Computed values

| compound | space group | system | functional | remark | result |
|---|---|---|---|---|---|
| zinc-blende BN | - | Be–C complex (Be_{B}–C_{N}), charge -1, C3v symmetry, atom: the defect's C, with 3 B and 1 Be as neighbours | RPBE at r²SCAN's lattice | - | Einstein wavenumber ν̃_E in the stiffest direction with the remaining atoms held fixed 983 1/cm |
| diffusion of the interstitial N along the Σ7 (321)[-111] symmetric tilt grain boundary in CsCl-type NiAl | - | - | r2SCAN | not checked against measurements | diffusion barrier along [1̄11] 0.72 eV; diffusion barrier along [14̄5] 1.68 eV; lowest-direction migration energy relative to bulk 0.18 eV; migration barrier in the easiest direction minus the bulk's, plus the segregation energy -0.97 eV |
| NbAl₃ | I4/mmm, #139 | Mo diffusion by exchange with a vacancy, starting from Mo on Al's site and a vacancy of Al, whose lowest pair has Mo moved to Nb's site | r2SCAN | not checked against measurements; an upper bound; activation energies built on it missed their lab check | barrier to migration parallel to the (001) plane 1.82 eV; upper limit on the migration energy for diffusion in all three dimensions 2.07 eV; highest saddle-point energy for solute jumps, relative to the most stable solute–vacancy pair 1.47 eV |
| otherwise clean Si(111)-2×2 with adatoms | - | band of the Si-Cl stretch of Cl bonded to Si (mixed with the motion of the slab's own bonds; one mode per cell) at the reacting site before the step Cl* + H* → HCl(g) (at an adatom and the nearest rest atom (Si-Cl and Ge-H)), 1.5 nm² cell | PBEsol | not checked against measurements; rough, from few k-points | in-plane IR intensity per cell (x + y) 0.5 km/mol |